DFT results

- W monomer on W(211): transition-state theory on RPBE with PBEsol's prefactor (remark: the same calculation in r2SCAN+rVV10 missed its lab check on barriers; the prefactor is assumed, and may be tenfold off) adatom-surface atom exchange rate per path at 25 °C 2.3e-18 s⁻¹, adatom-surface atom exchange rate per path at 100 °C 2.4e-12 s⁻¹, adatom-surface atom exchange rate per path at 250 °C 1.8e-05 s⁻¹, adatom-surface atom exchange rate per path at 400 °C 0.11 s⁻¹
- single Ru adatom on Cu(100) with 0.25 ML Si substituted into the top layer: transition-state theory on PBEsol with r2SCAN+rVV10's prefactor (remark: not checked against measurements; the adatom is metastable, as it's lower once it enters or rearranges the surface; functionals disagree on its spin; the added element's arrangement is assumed; the prefactor is assumed, and may be tenfold off) adatom-surface atom exchange rate per path at 25 °C 3.4e+10 s⁻¹, adatom-surface atom exchange rate per path at 100 °C 9e+10 s⁻¹